DFT (PBEsol) gives NiCoFe5 (space group No. 160) (remark: doubtful: the cells may be in different spin or electronic states, so their differences needn't come from the stated change) a magnetic moment of 0.33 μB per atom.